| crystal | case | theory | remark | harmonic vibrational wavenumber ν̃ [cm⁻¹] |
|---|---|---|---|---|
| α-cristobalite SiO$_2$(101) surface with 4.9 single silanol groups per nm² | band of the torsion of OH bonded to Si (mixed with the bend of OH bonded to Ru; the higher in wavenumber of 2 such; one mode per cell) at the reacting site after the step O-Ru(C5H5)(CO)2* + H2O → O-Ru(OH)(CO)2* + CpH (earlier: RuCpEt(CO)2 binds at O-H and loses Et as C2H6), simulation cell of 1.6 nm² | rev-vdW-DF2 | such values missed their lab check in r2SCAN+rVV10; the product may have lower forms | 996 |